Computed values

We ran r2SCAN+SOC on TiRh2Cu (P4/mmm) and found that its density of states N(E) averaged over approximately EF ± 0.2 eV is 0.892 states/eV per atom and its mean Fermi velocity ⟨vF⟩ is 2.754 10⁵ m/s.

When GaAlSc2 (P4/mmm) (in the unit cell of Sc2ZnGa) is calculated with r²SCAN, the density of states N(E) averaged over approximately EF ± 0.2 eV is 0.380 states/eV per atom, the mean Fermi velocity ⟨vF⟩ is 4.266 10⁵ m/s, the unscreened plasma energy averaged over polarisation directions is 3.710 eV, the Drude ħω_p (ab-plane component) is 3.693 eV, the c-axis Drude plasma frequency is 3.746 eV and the direction-averaged ρλ is 19.34 10⁻¹⁶ Ω m².

We ran AM05 on L10 IrV and found that its density of states N(E) averaged over approximately EF ± 0.2 eV is 1.076 states/eV per atom and its mean Fermi velocity ⟨vF⟩ is 4.534 10⁵ m/s.

When Ge2Si3C3 (P3m1) ([11-20], [1-100] shear strain component = +1.5%) is calculated with GGA-PBEsol, the density of states N(E) averaged over approximately EF ± 0.2 eV is 0.248 states/eV per atom, the elastic strain energy is 1.195 meV atom⁻¹ and the shear stress component is 1.805 GPa.

When Y3PdAl3Ge2 (P-62m) is calculated with r²SCAN, the density of states N(E) averaged over approximately EF ± 0.2 eV is 0.415 states/eV per atom.

When GeSe2 (C222) (on the lattice of SiSe2) is calculated with PBEsol+D3(BJ), the density of states N(E) averaged over approximately EF ± 0.2 eV is 0.265 states/eV per atom and the mean Fermi velocity ⟨vF⟩ is 3.434 10⁵ m/s.

We ran DFT-LDA on Ti2MgB6 (P6/mmm) (in the unit cell of MgSc2B6) and found that its density of states N(E) averaged over approximately EF ± 0.2 eV is 0.247 states/eV per atom.

When Al3Ag2Sr (P6/mmm) (in the unit cell of SrPd2Al3) is calculated with SG4, the density of states N(E) averaged over approximately EF ± 0.2 eV is 0.285 states/eV per atom.

When Sc4Te3 (R-3m) (on the lattice of Sc4Se3) is calculated with SCAN, the density of states N(E) averaged over approximately EF ± 0.2 eV is 0.494 states/eV per atom.

We ran WC on AgSrGe3 (I4mm) and found that its density of states N(E) averaged over approximately EF ± 0.2 eV is 0.282 states/eV per atom.

When W2NbAl (P42/mmc) is calculated with HSE (remark: doubtful), the density of states N(E) averaged over approximately EF ± 0.2 eV is 0.314 states/eV per atom.

We ran DFT-LDA on AlAu2Ag (P63/mmc) and found that its density of states N(E) averaged over approximately EF ± 0.2 eV is 0.325 states/eV per atom.

When SrBa3 (I4/mmm) is calculated with rMS-RPBEl, the density of states N(E) averaged over approximately EF ± 0.2 eV is 1.746 states/eV per atom and the mean Fermi velocity ⟨vF⟩ is 1.998 10⁵ m/s.

We ran DFT-LDA on GaCuPdBa (R3m) and found that its density of states N(E) averaged over approximately EF ± 0.2 eV is 0.622 states/eV per atom and its mean Fermi velocity ⟨vF⟩ is 4.887 10⁵ m/s.

We ran optB88-vdW on RuTa5 (Cmmm) and found that its density of states N(E) averaged over approximately EF ± 0.2 eV is 0.813 states/eV per atom.

When ZnRh2Hf (Fm-3m) (in the unit cell of HfAu2Zn) is calculated with r²SCAN, the density of states N(E) averaged over approximately EF ± 0.2 eV is 0.317 states/eV per atom, the mean Fermi velocity ⟨vF⟩ is 3.877 10⁵ m/s, the unscreened plasma energy averaged over polarisation directions is 2.746 eV and the direction-averaged ρλ is 34.71 10⁻¹⁶ Ω m².

We ran r²SCAN on InNi4Zr (F-43m) and found that its density of states N(E) averaged over approximately EF ± 0.2 eV is 0.829 states/eV per atom, its unscreened plasma energy averaged over polarisation directions is 3.122 eV and its direction-averaged ρλ is 12.09 10⁻¹⁶ Ω m².

When ZnGeN2 (P63/mmc) is calculated with WC (remark: doubtful), the density of states N(E) averaged over approximately EF ± 0.2 eV is 0.253 states/eV per atom.

We ran r²SCAN on RuRh5 (P4/mmm) and found that its density of states N(E) averaged over approximately EF ± 0.2 eV is 1.141 states/eV per atom, its unscreened plasma energy averaged over polarisation directions is 8.308 eV, its Drude ħω_p (ab-plane component) is 8.845 eV, its c-axis Drude plasma frequency is 7.114 eV, its direction-averaged ρλ is 4.226 10⁻¹⁶ Ω m² and its product of resistivity and electron mean free path in the ab plane is 3.713 10⁻¹⁶ Ω m².

We ran SCAN+rVV10 on Nb2S (P4/nmm) (+1% strain applied along the [110] axis) and found that its density of states N(E) averaged over approximately EF ± 0.2 eV is 0.621 states/eV per atom, its elastic strain energy is 1.276 meV atom⁻¹ and its uniaxial stress σ (positive in tension) is 2.663 GPa.

We ran HISS on Mo5Nb (Cmmm) (remark: doubtful: the k-mesh, or the interpolation on it, may be too coarse) and found that its density of states N(E) averaged over approximately EF ± 0.2 eV is 0.401 states/eV per atom.

We ran PBEsol+SOC on SnCoFeV (F-43m) and found that its density of states N(E) averaged over approximately EF ± 0.2 eV is 0.579 states/eV per atom, its highest spin moment of any atom is 1.004 Bohr magnetons and its magnitude of the largest atomic orbital magnetic moment is 0.033 Bohr magnetons.

When RuSi2Al6 (P-62m) is calculated with r2SCAN+SOC, the density of states N(E) averaged over approximately EF ± 0.2 eV is 0.284 states/eV per atom.

We ran GGA-PBEsol on RhIrCa2N2 (Pmmm) (in the unit cell of Sr2IrRhN2) and found that its density of states N(E) averaged over approximately EF ± 0.2 eV is 0.357 states/eV per atom.